First-principles data

We ran DFT-HSE06 on the (100) surface of MnPd2Ga in I4/mmm (4.0 Å film) and found that its theoretical band gap is 0.00 eV.

When Pt2Se10Zr3 in C2/m is calculated with rev-vdW-DF2, the formation energy is -0.94 eV/atom.

When ordered Sr0.5Ca0.5Y2S4 in R3m is calculated with DFT (LDA), the theoretical widest gap near the Fermi level is 2.284 eV and the theoretical gap between filled and empty levels is 2.284 eV.

When CrF2MnO2 in Cmmm is calculated with r²SCAN+rVV10, the lattice constant a is 6.124 Å, the lattice constant b is 6.708 Å, the lattice constant c is 3.057 Å, the density is 4.680 g/cm³, the mean distance to the nearest neighbour is 1.905 Å and the mean distance from Cr to its 4 nearest neighbours is 1.959 Å.

We ran DFT-PBEsol on B substituting for C in Ti2W4CN5 in P3m1 (1 in 4) and found that its density of states within about 0.4 eV of the Fermi level is 0.448 states/eV per atom.

We ran DFT-r2SCAN on neutral C on the B site (CB) in B2CCaPt2 in I4/mmm (supercell size: 30 atoms, reference: pure elements) and found that its formation energy is 2.13 eV.

When CoNb in Pmma is calculated with DFT-r2SCAN, the lattice constant a is 4.344 Å, the lattice constant b is 2.730 Å, the lattice constant c is 4.693 Å, the density is 9.060 g/cm³, the mean distance to the nearest neighbour is 2.588 Å and the mean distance from Co to its 12 nearest neighbours is 2.693 Å.

When ordered Sn1.5Ge2.5C in Imm2 is calculated with rev-vdW-DF2, the density of states within about 0.2 eV of the Fermi level is 0.174 states/eV per atom, the shear modulus (Hill average) is 31.28 GPa, the Young's modulus (Hill average) is 80.69 GPa, the Poisson's ratio (Hill average) is 0.290, the Vickers hardness (empirical estimate) is 4.723 GPa and the longitudinal speed of sound in a polycrystal is 4.364 km/s.

We ran MACE-MPA-0 (machine-learned potential) on the (100) facet of Al2Cu5Si in I4/mmm (t_film = 7.5 Å) and found that its surface energy is 1.11 J/m2.

When a Sb atom occupying a Te lattice site (SbTe) in AlGaSe3TeZn in P1 (1 in every 5 substituted) is calculated with DFT-PBEsol, the substitution energy is 1.43 eV.

We ran DFT-r2SCAN on ordered Sr0.5Ca2.5V2O7 in Amm2 and found that its mean distance from Ca to its 9 nearest neighbours is 2.606 Å.

When Al3Sc4Ti in P4/mmm is calculated with DFT-PBEsol, the lattice constant a is 4.749 Å and the lattice constant c is 6.820 Å.

When neutral Mo on the Ta site (MoTa) in Mo2TaW5 in I4/mmm (supercell size: 32 atoms, reference: pure elements) is calculated with r²SCAN+SOC, the formation energy is 0.37 eV.

When Ta substituting for Cu in Cu3Sn in P63/mmc (1 in 18) is calculated with SCAN+rVV10 (remark: doubtful: the cell isn't fully relaxed), the substitution energy is 1.29 eV.

We ran PBEsol+D3(BJ) on ordered Sn0.25Si0.75O2 in P-4m2 (remark: doubtful) and found that its hole mass (harmonic mean over directions) is 2.075 m_e.

We ran DFT-PBEsol on neutral Si on the vanadium site (Si_{V}) in SiTaV in P-62m (supercell size: 27 atoms, reference: pure elements) and found that its formation energy is 0.78 eV.

When the (101) facet of CuGa4Y5 in P4/mmm (t_film = 10.2 Å) is calculated with HISS, the density of states within about 0.2 eV of the Fermi level is 0.614 states/eV per atom.

We ran WC on As substituting for N (5-fold site) in Rb2N3I in P4/mbm (1 in 12) (remark: doubtful: it includes the strain energy of another functional's geometry) and found that its substitution energy is 1.76 eV.

When the (100) facet of Ge2SrZn2 in P4/nmm (t_film = 4.3 Å) is calculated with DFT (LDA) (remark: doubtful), the density of states within about 0.2 eV of the Fermi level is 0.551 states/eV per atom.

When a Hg atom occupying an Al lattice site (HgAl) in AlSb3Zr5 in P63/mcm (1 in every 4 substituted) is calculated with DFT-r2SCAN, the substitution energy is 0.49 eV.

We ran PET-OMAD-S (machine-learned potential) on Ru2IrSi3 in P4/mmm and found that its lowest optical phonon at the zone centre (negative if imaginary) is 77.07 cm⁻¹.

We ran PBEsol+DMFT on Mn3Al10 in P63/mmc and found that its largest lasting moment of a d shell in the paramagnet is 0.822 μB and its largest instantaneous moment of a d shell is 2.059 μB.

When neutral In on the As site (InAs) (next to 4 Ga) in ordered In0.5Ga0.5As in Pmm2 (supercell size: 24 atoms, reference: pure elements) is calculated with r²SCAN+D3(BJ)-ATM, the formation energy is 2.38 eV.

We ran DFT-r2SCAN on a Re atom occupying a Cr lattice site (ReCr) in CCr2Ga MAX phase (1 in every 16 substituted) (remark: doubtful: the cells may be in different spin or electronic states, so their differences needn't come from the stated change) and found that its substitution energy is -1.09 eV.